Task: estimate the PBEsol result for Ti migration by the vacancy mechanism in Nb [Im-3m] (path: the lowest for long-range travel, on Nb's site, paired with a vacancy of Nb) (remark: a rival form or path lies close; an unconfirmed saddle; this method missed its lab check).
Answer: activation volume for migration (positive when the barrier increases with pressure) -0.5 Å³

Q: What does transition-state theory on RPBE//r2SCAN+rVV10 give for the reaction Cl* + H* → HCl(g) (recombinative desorption) at the two atoms of the upper terrace's last dimer (Ge-Cl and Ge-H) on otherwise clean Si(001)-2×1 with rebonded SB steps (4.73 nm² cell) (remark: r2SCAN+rVV10 missed its lab check on barriers; a structure isn't fully relaxed; the saddle may be that of another motion; the steps were kept buckled, though a level form with spins is lower in some methods)?
A: The base-10 logarithm of the barrier-crossing rate constant in s⁻¹ at 400 °C is 3.2, the base-10 logarithm of the barrier-crossing rate constant in s⁻¹ at 600 °C is 5.9, the base-10 logarithm of the barrier-crossing rate constant in s⁻¹ at 800 °C is 7.5 and the base-10 logarithm of the barrier-crossing rate constant in s⁻¹ at 1000 °C is 8.6.

Task: estimate the binary-encounter-Bethe (BEB) theory on G0W0 levels//ωB97X-D3(BJ) result for gaseous GaCl3(NMe3) (name: trichloro(trimethylamine)gallium) (remark: this method missed its lab check).
Answer: peak electron-impact total ionization cross section (TICS) 23.5 Å²

Q: What does HSE06 on r2SCAN geometries give for an O atom (bonded to 3 Ga at 1.86 to 1.94 Å) in non-crystalline Ga$_2$O$_3$ (sample 5, generated by quenching, no defect introduced) (remark: such values missed their lab check; a learned potential made the glass)?
A: The nuclear quadrupole coupling constant C_Q of ¹⁷O is 5.61 MHz.

Task: estimate the r2SCAN result for an H atom (neighbours Zn at 1.74 Å (which has 5 O), Zn at 1.76 Å (4 O), In at 2.27 Å (5 O); nearest O at 2.72 and 2.74 Å) at an O vacancy holding one H (charge +1; as H on metal; the missing O was bonded to 1 In, 1 Ga and 2 Zn; nearest metals Zn at 1.8 Å, Zn at 1.9 Å, In at 2.2 Å, Ga at 2.3 Å and Zn at 3.4 Å) in a-InGaZnO (In:Ga:Zn = 2:1:3) (remark: such values missed their lab check, which had only other elements; a learned potential made the glass; the sign means little, as η is near 1).
Answer: ²H NMR quadrupolar coupling parameter C_Q 0.040 MHz and η$_Q$ 0.89

Task: estimate the HISS result for N-decorated O vacancy near the interface of amorphous Al$_2$O$_3$ on amorphous InGaZnO$_4$ (d$_{int}$ = 0.6 Å (in a-Al$_2$O$_3$, from interface #1)) (remark: one site in one model; a lower structure may be missing; the passivant doesn't stay bonded at the defect; includes a wider rearrangement of the stack; an unsure charge correction; its depth differs with its charge; not checked against measurements).
Answer: passivation energy with respect to molecular N$_2$ for E$_F$ at midgap of amorphous InGaZnO$_4$ (exothermic < 0) 1.08 eV and ΔE$_{pass}$ for NH$_3$ → passivated defect + 3/2 H$_2$, E$_F$ at midgap of a-InGaZnO$_4$ (negative = exothermic) 2.30 eV

Task: estimate the HSE06 result for a fluorine atom occupying an oxygen lattice site complexed with a silver atom occupying a zinc lattice site in wurtzite ZnO [No. 186] (charge +1, spin 1/2, about Cs symmetry, nucleus: O with 4 Zn at 1.94 to 2.04 Å, 3.04 Å from the atom with the most spin).
Answer: ¹⁷O principal hyperfine coupling constant (smallest in magnitude) -7.10 MHz, intermediate-magnitude principal value of the ¹⁷O hyperfine tensor -7.16 MHz, principal component of A(¹⁷O) with the largest absolute value -14.1 MHz and core-polarization contribution to the ¹⁷O isotropic hyperfine coupling constant 1.65 MHz

Task: estimate the PBEsol ΔSCF on r2SCAN+rVV10 geometries result for a C atom (in C2H8NSi; bonded to 3 H and N; one of 2 alike) of reacted SiH3(NMe2) (split into C2H8NSi (on Al and N) and H (on Al)) on bare AlN (10$\bar{1}$0) substrate (at a coverage of 1.08/nm²) (remark: not checked against measurements; other products may be lower).
Answer: core-level C 1s binding-energy shift (relative to C bonded to 3 H and N in gaseous SiH3(NMe2)) -0.35 eV

Q: What does PBEsol on HSE06 geometries give for a copper interstitial complexed with an yttrium atom occupying a hafnium lattice site in baddeleyite-type HfO$_2$ (charge -1, spin 1/2, about C1 symmetry, nucleus: Y with 7 O at 2.17 to 2.33 Å, part of the defect, 3.39 Å from the atom with the most spin) (remark: this charge is never the stable one)?
A: The atomic spin population (Voronoi partitioning) is 0.000 electrons.

Task: estimate the HSE06 result for an oxygen-site vacancy complexed with a carbon atom occupying an oxygen lattice site in α-quartz SiO$_2$ (spin-polarized, total moment 1 μB at charge state +1 and 2 μB at charge state 0) (remark: the spin is unsure; a lower electronic state was found; the carrier changes its orbital on the way; such barriers missed their lab check, and real ones can be far lower).
Answer: nonradiative electron capture barrier in the Marcus approximation, charge state +1 before capture 0.24 eV and non-radiative hole-capture barrier by Marcus theory, starting from charge state 0 0.14 eV

Task: estimate the r2SCAN ΔSCF on r2SCAN+rVV10 geometries result for a C atom (bonded to H and 2 C; one of 3 alike) of intact adsorbed pyridine on hydroxylated α-Al$_2$O$_3$(0001) (5.1 terminal OH/nm², 5.1 bridging OH/nm²) (at a coverage of 0.73/nm²) (remark: a bond of the surface opens).
Answer: BE(C 1s) relative to E$_{vac}$ of the surface prior to adsorption (single-line experimental calibration) 291.41 eV

Q: What does harmonic transition-state theory on r2SCAN+rVV10//rev-vdW-DF2 give for the decomposition of adsorbed MoBr$_4$ to adsorbed MoBr$_3$ and adsorbed Br on silicon-terminated Mo$_3$Si(110) with 8.9 preadsorbed silicon atoms per square nanometer (supercell area of 1.35 nm²) (remark: the same calculation in rev-vdW-DF2 missed its lab check on clean surfaces' barriers; an adsorbed state may be short-lived; the saddle has no imaginary mode on a rigid slab; may be too fast, as any rise to the separated fragments isn't counted)?
A: The log10 of the forward rate constant in s⁻¹ at 200 °C is 11.9, the log10 of the forward rate constant in s⁻¹ at 300 °C is 12.0 and the log10 of the forward rate constant in s⁻¹ at 400 °C is 12.0.

Q: What does r2SCAN+rVV10 + harmonic transition-state theory on rescaled rev-vdW-DF2 geometries and vibrations give for outward diffusion of O at the Si-terminated tetragonal MoSi2(112) surface (the most weakly bound atom of an adsorbed layer of 9.7 O atoms/nm² (8 per cell), with the others left on the surface, from its most stable site up to 2.15 Å deep to that on the surface) (remark: not checked against measurements; the layer reconstructs the surface, and other reconstructions may be lower; a whole plane shifted sideways, so it may depend on the slab's size; metastable, as a structure with a displaced host atom lies over 1 eV lower)?
A: The log₁₀ rate constant (s⁻¹) at 200 °C is 8.5, the log₁₀ rate constant (s⁻¹) at 300 °C is 9.3 and the log₁₀ rate constant (s⁻¹) at 400 °C is 9.9.

Q: What does r2SCAN give for a molybdenum interstitial in ordered Mg$_{0.5}$Zn$_{0.5}$O [No. 26] (ordered alloy) (remark: this charge state isn't settled)?
A: The Bader charge of the Mo atom in charge state +5 is 2.43 e, the Bader charge of the Mo atom in charge state +3 is 1.99 e and the Bader charge of the Mo atom in charge state +2 is 1.72 e.

Q: What does RPBE ΔSCF on r2SCAN+rVV10 geometries give for an I atom (bonded to Si) of intact adsorbed SiI4 on uncovered (111) face of CoSi$_2$ with a terminal silicon–cobalt–silicon trilayer (at a coverage of 0.91/nm²) (remark: not checked against measurements; at best metastable, as a reacted form is lower; a charge-transfer final state, so the main line may lie higher)?
A: The I 3d5/2 BE shift (after adding the work function of the surface without adsorbates, reference: I attached to Si in SiI$_4$ vapor) is -1.87 eV.

Q: What does r2SCAN give for an H on metal at an O vacancy holding two H (charge 0) in amorphous In-Ga-Zn oxide (In:Ga:Zn = 1:1:4) (remark: such values missed their lab check, which had only other elements; a learned potential made the glass; some sites include a lasting rearrangement of the glass)?
A: The site-averaged ²H NMR quadrupolar coupling magnitude C_Q (12 sites) is 0.060 MHz, the lowest absolute value of C_Q(²H) across 12 sites is 0.044 MHz, the largest ²H NMR quadrupolar coupling magnitude C_Q in a set of 12 sites is 0.090 MHz and the standard deviation (1σ) of the magnitude of the ²H quadrupolar coupling constant C_Q over 12 sites is 0.013 MHz.

Q: What does r2SCAN ΔSCF give for an O atom (neighbours Ga at 1.85 Å (which has 4 O), Zn at 1.90 Å (4 O), Zn at 1.97 Å (4 O); 3.88 Å from the defect) at interstitial H (charge -1; as H on metal; nearest metals Ga at 1.6 Å, Ga at 2.4 Å, Zn at 3.0 Å, Zn at 3.2 Å and Zn at 3.3 Å) in amorphous oxide of Ga and Zn in the atomic ratio 1:2 (remark: not checked against measurements; a learned potential made the glass; usually not the lowest form at this charge; includes a lasting rearrangement of the glass; without the cell's charged background, about 0.2 eV higher per unit of positive charge)?
A: The O 1s chemical shift in binding energy, referenced to the average of all O sites in the defect-free film is -0.40 eV.

Task: estimate the r2SCAN result for Be on Hf's site in amorphous Hf41Si11N48 (mean over sites) (remark: a learned potential made the glass).
Answer: Be magmom 0 Bohr magnetons and distance from Be to its nearest neighbor 1.65 angstrom

Task: estimate the PBEsol on r2SCAN geometries result for Nb migration by the interstitial mechanism in ZrB2 [P6/mmm] (remark: not checked against measurements; may not be converged with the cell's size).
Answer: highest saddle-point energy along the Nb diffusion path relative to bulk Nb 14.63 eV

Q: What does HSE06 at r2SCAN's lattice give for a silicon atom occupying a lanthanum lattice site complexed with a nitrogen atom occupying an oxygen lattice site in A-type La$_2$O$_3$ (charge state +2, 4-fold coordinated O site, C1 symmetry)?
A: The interatomic distance d_Si–O from the defect Si, averaged over 3 adjacent O atoms is 1.662 angstrom and the N-O bond distance at the defect site is 1.501 angstrom.

Task: estimate the HSE06 result for a carbon interstitial complexed with a substitutional zinc impurity in Si-I (spin magnetic moments of 1 and 0 μB in charge states -1 and -2, respectively, metastable in charge state -1) (remark: the same atoms are lower as another defect; such energies were too low in their lab check).
Answer: vertical optical transition energy for electron ionization at q = -2 0.24 eV, vertical photoluminescence energy for hole capture at charge -2 0.90 eV and vertical valence-band-to-defect transition energy, initial charge -1 1.10 eV

Q: What does r2SCAN+rVV10 give for a surface W atom (bonded to 10 W, and to Cl and Si of the adsorbate; 0.1 Å above the adsorbate-free surface's top heavy atom; one of 2 alike) beside the adsorbed product of the step SiCl4 → SiCl3* + Cl* on clean (110) surface of tungsten (at a coverage of 0.88/nm²) (remark: the product may have lower forms)?
A: The minimum bond distance r$_{min}$(W–W) is 2.69 angstrom, the W-W bond length (max) is 3.22 angstrom, the distance from surface W to the bonded Cl atom of the adsorbate is 2.62 angstrom and the distance from surface W to the bonded Si atom of the adsorbate is 3.04 angstrom.

Q: What does ωB97X-D3(BJ) give for gaseous Zr(NMe2)3(O2CH)⁺ (doublet, cation of: tris(dimethylamido)(formato)zirconium)?
A: The narrowest N–Zr–O angle is 83 °, the ∠(N–Zr–O)_max is 142 ° and the O–Zr–O valence angle is 59 °.

Task: estimate the HSE06-D3//r2SCAN+rVV10 result for InMe3 adsorbed on amorphous Si3N4 with 4.3 F and 4.3 NH per nm² (coverage 0.86 × 10¹⁴ cm⁻², molecular state) (remark: not checked against measurements; one small patch, and a learned potential made the glass; the surface is metastable, as it has a lower form).
Answer: binding energy to the surface (negative if bound) -0.90 eV

Task: estimate the rev-vdW-DF2 on r2SCAN+rVV10 geometries result for one He atom in a-SiOₓ (x = 1.75, Si$_{40}$O$_{70}$ model) (at one cell's bottleneck, in a ring of 8 Si and 7 O atoms, centred 2.25 Å from the nearest atom of the undisturbed glass, closest contact He to O 2.35 Å) (remark: not checked against measurements; the glass is a bond-switching model).
Answer: permeation barrier (highest point on the lowest-barrier path through the glass, relative to the free gas) 0.26 eV and E$_{TS}$ − E$_{min}$ for diffusion (TS: highest point of the easiest path through the glass, min: lowest-energy site) 0.32 eV

Task: estimate the HSE06 on r2SCAN geometries result for an In atom (bonded to 6 O at 2.06 to 2.51 Å) in a-InGaZnO (In:Ga:Zn = 10:1:1) (sample 6, generated by quenching, no defect introduced) (remark: such values missed their lab check, which had only other elements; a learned potential made the glass).
Answer: ¹¹⁵In C_Q -361 MHz

Q: What does r2SCAN give for an O atom (bonded to 2 In and 1 Ga; 2.90 Å from the defect) at an O vacancy holding one H (charge +1; as H on metal; the missing O was bonded to 1 In and 2 Ga; nearest metals Ga at 1.6 Å, Ga at 2.8 Å, In at 2.8 Å, In at 2.9 Å and Zn at 3.2 Å) in amorphous In-Ga-Zn oxide (In:Ga:Zn = 1:2:1) (remark: such values missed their lab check; a learned potential made the glass)?
A: The nuclear quadrupole coupling constant C_Q of ¹⁷O is 4.69 MHz and the η$_Q$ is 0.36.

Task: estimate the r2SCAN result for Ge on Zr's site next to Y on Zr's site in monoclinic ZrO2 [P21/c] (in its lowest form at each charge) (remark: the pair may not be bound; not checked against measurements).
Answer: lowest principal value of the defect elastic dipole, q = -3, Fermi energy at the valence-band maximum (expansion positive) 14.7 eV, intermediate principal value of the elastic dipole tensor (positive = expansive) for charge state -3, Fermi level at the VBM 17.3 eV and highest elastic dipole principal value for the defect with charge -3, Fermi level at the top of the valence band (expansion positive) 29.8 eV

Task: estimate the rev-vdW-DF2 result for the band of the symmetric Mo-F stretch of F bonded to three Mo (2 modes per cell) at the reacting site before the step WF4* → WF3* + F* (earlier: WF6 dissociates at its bond to F, then the fragment gives F to the face) on clean (110) surface of molybdenum (1.1 nm² surface cell) (remark: such values missed their lab check in r2SCAN+rVV10).
Answer: ω$_{harm}$ (intensity-weighted mean) 402 cm^-1

Q: What does PBE0-D3(BJ) on r2SCAN+rVV10 geometries give for the reaction B-C + CH3OH → B-OCH3 + H-C of one molecule with one B-C bond in non-crystalline SiBCN with 8 atom % H (represented by Si$_{28}$B$_{24}$N$_{54}$C$_8$H$_{10}$) (for a representative 1.6 Å bond between the B under attack (bound to 2 N, 1 C) and the leaving-group C (bound to 4 B, at 108°, 118° and 119° to the bond)) (remark: the glass is a bond-switching model; this glass's gap and easiest reactions may be those of defects)?
A: The calculated E$_g$(Γ) before the molecule arrives is 3.82 eV, the calculated supercell band gap at Γ with the unreacted molecule nearby is 3.84 eV, the calculated zone-center band gap of the transition-state supercell is 3.79 eV and the calculated HOMO–LUMO gap of the product cell at Γ is 3.83 eV.

Q: What does r2SCAN+rVV10 give for polar orthorhombic (Pca21) Hf0.5Zr0.5O2 with Lu on 6.25% of the cation sites and compensating vacancies on 1.56% of the O sites (clamped to the polar phase's (111) plane at 0% biaxial strain, in its own lowest orientation, one quasi-random Hf15Zr15Lu2O63 cell)?
A: The cell volume normalized per cation site is 33.77 Å³ and the mean in-plane stress (tensile positive) is 0.2 GPa.

Task: estimate the HSE06 result for vanadium (V, which isn't a vacancy) on In's site in bixbyite In2O3 [Ia-3] (charge +1, spin 1/2, on the In site with 6 O at a mean 2.19 Å, about C2 symmetry, nucleus: O with 1 V at 1.88 Å and 3 In at 2.26 to 2.38 Å, 1.88 Å from the atom with the most spin, mean of 2 alike).
Answer: isotropic hyperfine parameter a for ¹⁷O 5.20 MHz, A$_{dip}$(¹⁷O) (A∥ = A$_{iso}$ + 2A_dip) -2.41 MHz, ¹⁷O quadrupolar coupling constant C$_Q$ -2.41 MHz, quadrupolar asymmetry parameter η$_Q$ 0.79, atomic spin population (Voronoi partitioning) -0.026 electrons and s-orbital spin population in the atom's PAW sphere -0.001 electrons